Computed values

Calculations on the reaction Ti(CH3)2Cp2* → Ti(CH2)(CH3)Cp2* + H* on Si-terminated C54-TiSi2(111) precovered with 8.8 Cl per nm² (periodic surface cell of 1.82 square nanometres) with optB88-vdW//rev-vdW-DF2 (remark: the same calculation in rev-vdW-DF2 missed its lab check on clean surfaces' barriers; the barrier may be far too high, as the path may not begin at the reactant's lowest pose; the surface itself rearranges; counts from the reactant's rearranged layer; the top may be too high, as its layer is in a higher form than the reactant's; may include a further rebuilding of the surface; only an estimate, as no saddle converged) yield an energy of the transition state relative to the gas-phase reactant of 2.09 eV.
With ωB97M-V//r²SCAN+rVV10, we obtain for the reaction Si* + F* + NH3(g) → Si(NH2)* + HF(g) at a top Si atom (originally bonded to 3 N and 1 F) on β-Si3N4(0001) surface terminated with 6.0 F and 6.0 NH per nm² (in-plane supercell area: 1.50 nm2) (remark: not checked against measurements) a reaction energy of the ligand's uptake of 0.87 eV.
With CCSD(T)//ωB97X-D3(BJ), we obtain for the gas-phase dissociation Ti(allyl)Cl3 → Ti(allyl)Cl2 + Cl (remark: not checked against measurements; some of this molecule's thresholds have a large triples correction) a bond dissociation energy at 0 K of 3.61 eV.
With TASK, we obtain for Fe on Ga's site with added H near the interface of SiO2 on the polar faces of GaN (interface 1 (SiO2 on Ga-polar GaN(0001)), 3.2 Å into the GaN) (remark: one site in one model; its depth differs with its charge; not checked against measurements) a transition level above valence band of GaN (+1/0) of 1.18 eV and a transition level above valence band of GaN (0/-1) of 2.85 eV.
Calculations on the H-N pair (interstitial H and interstitial N) in cubic Nb (Im-3m) (108-site supercell, pair separation 3.38 Å, 1 common host neighbor, H coordinated by 4 Nb and N by 6 Nb) with PBEsol on rescaled r²SCAN geometries (remark: not checked against measurements; the interaction reaches far, so further shells and periodic images may matter) yield a binding energy (positive if they attract) of 0.019 eV.
Calculations on a Ti-for-Al substitution neighboring a S-for-N substitution in wurtzite AlN (P6_3mc) (charge 0, spin 1, about C3v symmetry, nucleus: N with 4 Al at 1.93 to 1.94 Å and 1 Ti at 2.42 Å, 2.42 Å from the atom with the most spin) with PBEsol on HSE06 geometries yield an isotropic ¹⁴N hyperfine coupling a of -1.09 MHz, an axial ¹⁴N hyperfine coupling b (A∥ = a + 2b) of -0.37 MHz, a quadrupole coupling eQVzz/h of ¹⁴N of 0.59 MHz and a net spin on the atom (in its Voronoi cell) of 0.044 electrons.
Calculations on the reaction PH2C(CH3)3(g) → PHC(CH3)3* + H* (dissociative adsorption) at the two atoms of one dimer (bare As and bare As) on clean InAs(001)(2×4)-β2 (one of the top dimers, in-plane cell area 2.96 nm²) with HSE06-D3(BJ)//r²SCAN+rVV10 (remark: r2SCAN+rVV10 missed its lab check on barriers; the adsorbed state is at another site) yield an activation barrier (from the adsorbed state) of 1.87 eV.
Calculations on the surface reaction N2H4(ads) → 2 NH2(ads) on Ru(10-15) with C2H5 preadsorbed at a coverage of 5.9 nm⁻² (periodic surface cell of 1.35 square nanometres) with harmonic transition-state theory on rev-vdW-DF2 (remark: this method missed its lab check on clean surfaces' barriers; the layer has a lower arrangement that the search missed; the layer rearranges into a higher form than its reference, and a lower one may exist; the search may have missed a lower arrangement of the layer) yield a log10 of the forward rate constant in s⁻¹ (200 °C) of 5.9, a log10 of the forward rate constant in s⁻¹ (300 °C) of 7.1, a log10 of the forward rate constant in s⁻¹ (400 °C) of 7.9 and a log10 of the backward rate constant in s⁻¹ (300 °C, per site at unit coverages) of -11.9.
Calculations on an O atom (bonded to 1 In and 2 Ga at 1.84 to 2.10 Å) in In-Ga-O in the amorphous phase (In:Ga at. ratio 1:5) (non-defective cell, melt-quench realization 5) with r²SCAN with semicore states (remark: such values missed their lab check; a learned potential made the glass) yield a quadrupole coupling C_Q of ¹⁷O of 5.48 MHz.
Calculations on Be on In's site at the perfect screw dislocation in cubic InP (F-43m) (Burgers vector 1/2⟨110⟩, line along ⟨110⟩, core structure: glide set, reconstructed with a double period, one defect per 16.7 Å of line) with dielectric-dependent r²SCAN hybrid on r²SCAN geometries (remark: the same calculation in r2SCAN missed its lab check in Si) yield a binding energy to the dislocation (positive if they attract, Fermi level at mid-gap, charge +1 at the core and -1 in the bulk) of 0.68 eV.
With ωB97M-V/SMD//B3LYP-D4, we obtain for the transition state in the aqueous cleavage of the Si-O bond of Si(C(CH3)3)(CH3)2-OSiH3 (a cluster model of a silylated oxide or low-k film) by water (helped by H3PO4) (3 further explicit waters, etchant at 1 mol/L, direct path with no adduct; at this point: Si-O forms, Si-O breaks and 2 H transfers) a Si-O Wiberg bond order (bond to the leaving group) of 0.20, an intrinsic atomic orbital charge on the central Si of 1.46 e, an intrinsic atomic orbital charge on the leaving O of -0.87 e and a Si-O Wiberg bond order (forming bond) of 0.43.
With LAK with a full core hole on r²SCAN geometries, we obtain for an O atom (of a hydroxyl; neighbours Ga at 1.84 Å (which has 4 O), Zn at 2.08 Å (4 O); H at 0.981 Å; 0.98 Å from the defect) at interstitial H (charge +1; as a hydroxyl; nearest metals Ga at 2.4 Å, Zn at 2.5 Å, Ga at 3.0 Å, Ga at 3.1 Å and Ga at 3.2 Å) in Ga-Zn-O in the amorphous phase (Ga:Zn at. ratio 5:1) (remark: such values missed their lab check; a learned potential made the glass) a shift of the onset of the O K-edge absorption (relative to the same atom without the defect) of 1.77 eV and a shift of the centroid of the O K-edge absorption (relative to the same atom without the defect) of 0.65 eV.